First-principles data

Task: estimate the GGA-PBEsol result for Sb2O in No. 64 (at 6 GPa).
Answer: crystallographic density Dx 7.106 g/cm3, nearest-neighbor distance averaged over all atoms 2.302 Å and ⟨d⟩ from the O site to its 5 NNs 2.281 Å

Task: estimate the GGA-PBEsol result for Al2Ga4P5As in No. 25.
Answer: lowest Γ-point phonon frequency excluding acoustic modes (imaginary reported as negative) 60.95 cm⁻¹, average high-frequency dielectric constant 10.13 and static refractive index n(0) averaged over directions 3.183

Q: What does GGA-PBE give for HfWTe8 (hafnium tungsten telluride) in No. 89 (-0.75% biaxial strain in the (001) plane)?
A: The atomic volume is 30.2 Å3/atom.

Task: estimate the SevenNet-l3i5+D3(BJ) (machine-learned potential) result for HfSn3O8 (hafnium tin oxide) in No. 71.
Answer: atomic volume 12.5 Å3/atom